{"formula": "the reaction Si3H8* + I* → SiH3SiH2SiH2* + HI* on Si-terminated NbSi2(10-12) precovered with 5.2 I per nm²", "case": "1.53 nm² cell", "xc": "harmonic transition-state theory on optB88-vdW//rev-vdW-DF2", "remark": "the same calculation in rev-vdW-DF2 missed its lab check on clean surfaces' barriers; the layer rearranges into a higher form than its reference, and a lower one may exist; the barrier may be too high, as the path starts above the reactants' lowest state; the surface itself rearranges", "log10 of the reverse rate coefficient in s⁻¹ per surface site at 300 °C, for unit coverages of the reacting species": 1.0}
{"formula": "hafnon (HfSiO4)", "case": "pair made of yttrium on the hafnium site and fluorine on the oxygen site, charge +1, spin 1/2, about Cs symmetry, nucleus: F with 1 Si at 1.66 Å, 1 Y at 2.30 Å and 1 Hf at 2.51 Å, part of the defect, 4.33 Å from the atom with the most spin", "xc": "PBEsol on HSE06 geometries", "spin density integrated over the atom's Voronoi cell [electrons]": 0.000}
{"formula": "LaF3(0001) slab", "case": "ligand transfer F* + Al(NMe2)3 → NMe2* + AlF(NMe2)2, which hands NMe2 to a top La atom (originally bonded to 9 F), 1.33 nm² surface cell", "xc": "r²SCAN+rVV10", "r(N–La) for the newly formed bond, product [angstrom]": 2.62}
{"formula": "HfZrO4", "sg": "Pc", "case": "pair made of fluorine on the oxygen site and aluminum on the hafnium site, polar orthorhombic phase, Hf and Zr in alternate (001) planes, charge -2, on the O site with 2 Hf at 2.04 to 2.13 Å and 1 Zr at 2.17 Å, atom: F with 1 Al at 1.92 Å, 1 Hf at 2.37 Å and 1 Zr at 2.63 Å, part of the defect", "xc": "HSE06 ΔSCF on r²SCAN geometries", "remark": "such values missed their lab check, which had only other elements", "F 1s binding energy minus that of fluorine substituting for oxygen in charge state +1 [eV]": -1.29}
{"formula": "clean α-Al2O3(1-102) surface", "case": "etch step PF3(g) → F (on 1 Al) + PF2 (on 2 Al and 1 O) (PF3 breaking its P-F bond), 1.22 nm² surface cell", "xc": "HSE06-D3(BJ)//r²SCAN+rVV10", "remark": "not checked against measurements; the path starts from an adduct; the saddle covers only a later part of the step", "activation energy barrier with the start of the path taken as zero [eV]": 0.01, "saddle-point energy relative to the separated-reactant asymptote [eV]": -1.89}
{"formula": "H2PO4⁻ attack on an In(OH)2(H2O)-OIn(OH)2(H2O) cluster representing In2O3 with In–O bond rupture in aqueous medium", "case": "with 3 extra explicit water molecules and 1 M etchant, route where the new group first attaches to the metal", "xc": "ωB97M-V/C-PCM//B3LYP-D4", "remark": "this method missed its lab check; includes the metal's uptake of water; the metal may hold too few waters; forms with a further bridge, which can be much lower, were left out", "G(reactant complex) − G(separated reactants) at 25 °C [kJ/mol]": -80.1, "G(TS1) − G(separated reactants) for In–O bond formation with H transfer at 25 °C [kJ/mol]": -85.0, "ΔG(INT) relative to isolated reactants (bond unbroken, new metal-bound group other than H₂O, T = 25 °C) [kJ/mol]": -130.2, "relative free energy of TS2 at 25 °C (In-O cleavage, separated reactants taken as zero) [kJ/mol]": -87.2, "G(product complex) − G(separated reactants) at 25 °C [kJ/mol]": -95.6}
{"formula": "H-free amorphous silicon oxycarbide with 9 at.% C (Si42C10O64 model)", "case": "reaction Si-C + H2S → Si-SH + H-C of one molecule with one Si-C bond, reactive Si–C bond of 1.97 Å, one chosen for a low product, attacked Si bound to 3 O and 1 C, leaving C bound to 4 Si, angles 100°, 110° and 111° to the bond", "xc": "transition-state theory on r²SCAN+rVV10", "remark": "not checked against measurements; the glass is a bond-switching model; may be several orders of magnitude too high; the highest of 2 saddles; no tunnelling or back reaction", "common logarithm of the rate constant in s⁻¹ at T = 25 °C, given a molecule neighboring the bond": -26.7, "common logarithm of the rate per bond in s⁻¹ at sorption equilibrium with 1 bar of gas at 25 °C": -27.1}
{"formula": "F⁻-induced Si-Ge bond rupture with NH4⁺ present in the SiH2(OH)-GeH3 cluster model of SiGe in aqueous media", "case": "reactants plus 3 explicit H2O, preformed etchant complex conc. 1 M, associative mechanism", "xc": "B3LYP-D4/C-PCM", "remark": "this method missed its lab check; ωB97M-V's barriers for Ge and SiGe are far above those from measured etch rates", "G(top) − G(bottom) at 25 °C for the two points that set the ωB97M-V barrier [kJ/mol]": 49.0}
{"formula": "Ru(CH3C(CH)CHC(CH2)CH3) adsorbed on Ru(10-15) precovered with 13.3 O per nm²", "case": "surface cell area 1.35 nm²", "xc": "RPBE//rev-vdW-DF2", "remark": "the same calculation in rev-vdW-DF2 missed its lab check on clean surfaces; the layer rearranges into a higher form than its reference, and a lower one may exist; the search may have missed a lower arrangement of the layer; it binds differently on the clean surface", "change in adsorption energy relative to the clean surface (positive = weaker binding) [eV]": 2.74}
{"formula": "amorphous In-Zn mixed oxide with a molar In-to-Zn ratio of 2:1", "case": "O atom (bonded to 3 In and 1 Zn at 2.08 to 2.50 Å), quenched sample no. 5, free of defects", "xc": "r2SCAN", "remark": "such values missed their lab check; a learned potential made the glass", "C_Q (e²qQ/h) of ¹⁷O [MHz]": 3.54, "quadrupolar asymmetry parameter ηQ": 0.54}
{"formula": "wet chemical oxidation of the In-As bond in InAs (cluster model In(OH)2(H2O)-AsH2) by aqueous H2O2", "case": "microsolvated by 6 additional H2O, c(etchant) = 1 mol/L, oxidation in multiple steps", "xc": "ωB97M-V/SMD//B3LYP-D4", "remark": "this method missed its lab check; probably too high, as this functional overestimates saddles with a long O-O bond; the metal has fewer neighbors than in many solids, so may react far more easily than its film; the metal may hold too few waters; ωB97M-V's barriers on metals are below measured ones", "overall free-energy barrier ΔG‡ (25 °C, largest climb from the reactants or any earlier minimum) [kJ/mol]": 122.4, "log10 of the per-bond transition state theory rate in s⁻¹ at 25 °C in 1 M etchant": -8.7}
{"formula": "Ge DB (Si3≡Ge•) near the relaxed-Si0.75Ge0.25(001)/SiO2 interface", "case": "0.5 Å into the Si0.75Ge0.25 from interface 2, total charge +1, reaction: Ge-H → bare Ge + H in a nearby bond", "xc": "HSE06", "remark": "one path at one site in one model; this method missed its lab check", "transition-state energy relative to the neutral passivated site and a hole at the Si0.75Ge0.25 valence-band maximum [eV]": 2.34}
{"formula": "tetragonal (P42/nmc) Hf0.5Zr0.5O2 doped with Sr on 3.12% of the cation sites, with compensating vacancies on 1.56% and uncompensated vacancies on 3.12% of the O sites", "case": "fully relaxed Zr16Hf15SrO61 supercell, one special quasi-random structure", "xc": "r²SCAN+rVV10", "remark": "the tetragonal cell is distorted, and is tetragonal only on average", "cell volume divided by the number of cation sites [Å^3]": 33.38}
{"formula": "Si-N bond-breaking reaction in wet etching of silicon nitride by aqueous HF plus H3O⁺ (cluster model Si(NH2)3-NHSi(OH)3)", "case": "reactants plus 3 explicit H2O, preformed etchant complex conc. 1 M, associative mechanism", "xc": "ωB97M-V/SMD//B3LYP-D4", "remark": "this method missed its lab check; in ωB97M-V/SMD it lies below a neighboring minimum, so is no barrier from that side", "Gibbs free energy change at 25 °C from the separated reactants to transition state 4 (in which 2 H transfers occur) [kJ/mol]": -106.1, "Gibbs energy of the sixth transition state relative to the separated reactants, H transfer, 25 °C [kJ/mol]": -136.0}
{"formula": "glassy TiSi2O6", "case": "one HCl molecule", "xc": "r²SCAN on r²SCAN+rVV10 geometries", "remark": "not checked against measurements; a learned potential made the glass; for the intact gas, which may also react with the glass; in some cells counted from a lower form of the glass", "E_sol (most stable site, vs. free gas, < 0 if bound, median of 5 cells) [eV]": -0.20}
{"formula": "clean GaN(10-10)", "case": "ordered monolayer of the thiol C11H22S (R-SH → RS* + H*, R = undec-10-enyl, H* on a surface anion), packing density 3.04 molecules/nm², 1 per supercell", "xc": "rev-vdW-DF2", "remark": "this kind of calculation missed its lab check; such changes were mostly too negative", "coating-induced vacuum level shift without band bending [eV]": -0.01}
{"formula": "pristine Ge(100) in the p(2×2) buckled-dimer reconstruction after an uptake of 3.1 HCl nm⁻²", "case": "recoil ejection of Cl from the surface, outermost Cl atom with 1 Cl-Ge bond to the surface, 4.051 eV recoil along the outward surface normal, 1.28 nm² cell, 0 K, single trajectory", "xc": "r²SCAN molecular dynamics", "potential energy change at 13.11 fs [eV]": 0.94, "potential energy change at 26.3 fs [eV]": 1.88, "potential energy change at 41.7 fs [eV]": 2.56, "potential energy change at 61.5 fs [eV]": 3.03, "potential energy change at 87.9 fs [eV]": 3.33}
{"formula": "F_O in amorphous In-Ga-Zn-O (In:Ga:Zn = 1:3:6)", "case": "fourfold O site in the pristine host with Ga at 1.83 Å and Zn at 1.94, 1.94 and 2.40 Å, EF = EC, ½F2 and ½O2 as references", "xc": "HSE06 (relaxed in HSE06)", "remark": "a learned potential made the glass; not checked against measurements; one site in one model", "E^f (q = +1) [eV]": -0.52}
{"formula": "non-polar orthorhombic (Pbcn) Hf0.75Zr0.25O2 with Ge on 6.25% of the cation sites", "case": "stress-free, one quasi-random Hf23Zr7Ge2O64 cell", "xc": "r2SCAN", "remark": "not checked against measurements", "computed band-gap energy (counting any defect levels) [eV]": 4.6}
{"formula": "5-layer stack of InSe in AbbA CaaC BccB CaaC AbbA stacking", "case": "atomic planes listed from the bottom, A/B/C for anions and a/b/c for cations", "xc": "r²SCAN+rVV10", "lattice parameter fixed to that of the isolated monolayer [angstrom]": 4.005}
{"formula": "solid Ba(C14H23)2(thf) (C14H23 has SMILES CC(C)c1cc(C(C)C)c(C(C)C)[cH-]1)", "case": "molecular crystal, space group C2/c, Z = 2 in the primitive cell, hypothetical structure based on the Sr analogue", "xc": "rev-vdW-DF2", "remark": "this method missed its lab check on differences between like compounds", "vibrational zero-point energy of the vapour relative to the solid [kJ/mol]": -5.2}
{"formula": "amorphous Ga-Zn mixed oxide with a molar Ga-to-Zn ratio of 1:2", "case": "O atom (bonded to 1 Ga and 3 Zn; 2.94 Å from the defect) at an O vacancy holding one H (charge +1; as H on metal; the missing O was bonded to 1 Ga and 3 Zn; nearest metals Zn at 1.7 Å, Zn at 2.3 Å, Zn at 2.5 Å, Zn at 2.6 Å and Ga at 3.3 Å)", "xc": "HSE06 on r²SCAN geometries", "remark": "such values missed their lab check; a learned potential made the glass; includes a lasting rearrangement of the glass", "C_Q (e²qQ/h) of ¹⁷O [MHz]": -0.74}
{"formula": "amorphous In-Ga mixed oxide with a molar In-to-Ga ratio of 2:1", "case": "O atom (bonded to 2 In and 1 Ga; 3.31 Å from the defect) at interstitial H (charge -1; as H on metal; nearest metals In at 1.9 Å, In at 2.0 Å, In at 2.3 Å, Ga at 3.2 Å and In at 3.3 Å)", "xc": "r2SCAN", "remark": "such values missed their lab check; a learned potential made the glass; usually not the lowest form at this charge", "C_Q (e²qQ/h) of ¹⁷O [MHz]": 4.31, "quadrupolar asymmetry parameter ηQ": 0.76}
{"formula": "SiH2Cl2 adsorbed on Ru/Si-terminated CsCl-type RuSi(110) precovered with 3.1 PF3 per nm²", "case": "surface cell area 0.97 nm²", "xc": "rev-vdW-DF2", "remark": "it may split as it lands", "net Bader charge of the adsorbate [e]": 0.01, "work function shift upon adsorption [eV]": 0.04, "top harmonic vibrational frequency of the adsorbed species [1/cm]": 1810}
{"formula": "MgAl2O4 spinel", "case": "calcium on the aluminum site", "xc": "HSE06", "remark": "a lower state may be missing; a further charge may be stable; not checked against measurements", "maximum stable charge state, q_max [e]": 1, "lowest stable charge state [e]": -1}
{"formula": "Si2N2O (amorphous, surface groups per nm²: 1.7 NH2, 3.4 OH, 3.4 NH)", "case": "etch step (*O)Si(OH)3 + H2O(g) → *OH + Si(OH)4(g) (H2O breaking the last Si-O back bond; once the site has reacted with 2 H2O), Si site, reactant r(Si-O) = 1.62, 1.62, 1.63, 1.63 Å, rupture of the 1.62 Å bond, A_cell = 1.18 nm²", "xc": "r²SCAN+rVV10", "remark": "its edge-sharing tetrahedra may be unusually reactive; one patch of a glass that a learned potential made; one site of one small amorphous model; the surface is metastable, as it has a lower form", "length of the new oxygen–hydrogen bond in the reaction product [angstrom]": 0.96}
{"formula": "amorphous In-Ga-Zn oxide (In:Ga:Zn = 2:1:3)", "case": "In atom (bonded to 4 O; to 5 O without the defect; 2.39 Å from the defect) at an O vacancy (charge +2; the missing O was bonded to 3 In and 1 Zn; nearest metals Zn at 2.1 Å, In at 2.2 Å, In at 2.4 Å, In at 2.6 Å and In at 3.5 Å)", "xc": "r2SCAN", "remark": "such values missed their lab check, which had only other elements; a learned potential made the glass; includes a lasting rearrangement of the glass", "nuclear quadrupole interaction constant C_Q(¹¹⁵In) [MHz]": 214, "quadrupolar asymmetry parameter ηQ": 0.45}
{"formula": "Cu2Al3", "sg": "P-3m1", "case": "carbon at an interstitial site, forcing a single Cu atom off its regular site", "xc": "r2SCAN", "distance from the C defect atom to the nearest Cu site of the perfect lattice [angstrom]": 0.98}
{"formula": "VN(001)/P4mm-PbTiO3(001)/VN(001) capacitor under short-circuit boundary conditions", "case": "16 cation planes, TiO2-terminated bottom and PbO-terminated top, rock-salt VN electrodes strained to the film, abrupt single-domain model", "xc": "r²SCAN+rVV10", "remark": "not checked against measurements; the electrode is strained by up to 5.3%; sensitive to spin; carriers spilled into the film in r2SCAN+rVV10, so barriers and fields reflect a pinned band edge, not the interface; electrons in the film probably pin an interface's barrier; sensitive to the k-mesh; such voltages were far off in lab checks, mostly with the wrong sign", "(φn^top − φn^bottom)/e at zero displacement field [V]": -0.05}
{"formula": "(0001) surface of β-Si3N4 covered by 6.0 NH2 and 6.0 NH per nm²", "case": "reaction N-ZrCl3* + NH3 + NH3 → N-ZrCl2(NH2)* + NH3·HCl (co-reactant's ligand exchange; following N-H* + ZrCl4 → N-ZrCl3* + HCl; the grafted Zr is bonded to one N and three NH2 of the surface), 1.50 nm² surface cell", "xc": "RPBE//r²SCAN+rVV10", "remark": "r2SCAN+rVV10 missed its lab check on barriers", "activation barrier relative to the adsorbed state [eV]": 0.81, "ΔETS with reactants at infinite separation as reference [eV]": 0.42, "Ea,rev (from an intermediate) [eV]": 0.46}
{"formula": "Al2O3/4H-SiC(0001)", "case": "C atom (bonded to 4 Si at 1.86 to 1.91 Å; 2.2 Å from the defect's centre; 3.9 Å into the 4H-SiC from the interface at the Si face (0001) of 4H-SiC) at interstitial H (charge -1; 5.2 Å into the 4H-SiC from the interface at the Si face (0001) of 4H-SiC) in a stack", "xc": "HSE06 ΔSCF", "remark": "atoms' shifts narrowly missed their lab check; one small model of the interface", "C 1s core-level shift relative to the mean binding energy inside defect-free 4H-SiC [eV]": -0.60}
{"formula": "C substituting for O, with H added, near the a-HfO2/a-InGaZnO4 interface", "case": "1.0 Å into the a-InGaZnO4 from interface 2", "xc": "HISS", "remark": "one site in one model; one charge is only metastable; the passivant doesn't stay bonded at the defect; includes a wider rearrangement of the stack; an unsure charge correction; the same calculation in HSE06 missed its lab check", "Et − Ev (+5/+4), a-InGaZnO4 [eV]": 4.78}